the reaction HCOOH* → COOH* + H* on Mo(110) precovered with 2.3 acac per nm², 1.75 nm² cell, acac: acetylacetonate
functional: RPBE//rev-vdW-DF2
remark: the layer has a lower arrangement that the search missed; any barrier to entering the layer is left out; the saddle is mainly another motion than the bond's breaking
apparent activation barrier, referenced to the gas-phase reactant: 0.15 eV

surface step HCOOH* → HCO* + OH* on Rh (111) precovered by 1.9 (EtCp) per nm², 1.57 nm² of surface per periodic cell
functional: optB88-vdW//rev-vdW-DF2
remark: the same calculation in rev-vdW-DF2 missed its lab check on clean surfaces' barriers; any barrier to entering the layer is left out
apparent activation barrier, referenced to the gas-phase reactant: -0.35 eV